We ran r²SCAN on Hf4Ta2TlPbB8 [P3m1] and found that its calculated density is 12.52 g/cm³, its decomposition energy ΔEd (compound minus competing phases) is 111 meV/atom, its cohesion energy is 6.73 eV per atom and its density of states at the Fermi level is 0.25 per eV per atom.

We ran r²SCAN+rVV10 on Cs3Li2CuTe3 [Cmme] and found that its calculated density is 4.79 g/cm³, its decomposition energy ΔEd (compound minus competing phases) is 46 meV/atom and its cohesion energy is 2.96 eV per atom.

We ran r²SCAN+rVV10 on TlPb₂BiTe₄ [P4/mmm, tetragonal] and found that its calculated density is 8.27 g/cm³, its decomposition energy ΔEd (compound minus competing phases) is 71 meV/atom, its cohesion energy is 2.99 eV per atom and its density of states at the Fermi level is 0.18 per eV per atom.

We ran r²SCAN+rVV10 on RbNbSe2 [P63/mmc] and found that its calculated density is 5.89 g/cm³, its decomposition energy ΔEd (compound minus competing phases) is 59 meV/atom and its cohesion energy is 4.41 eV per atom.